Simulation summary

## S-decorated Σ5(001) twist GB in fcc-Ir, number of solute atoms per unit GB area = 1.35 nm⁻²
RPBE results
remark: the same calculation in r2SCAN missed its lab check
energy change on moving the solute from its most stable bulk Ir site to the most stable segregation site (negative if bound): -1.54 eV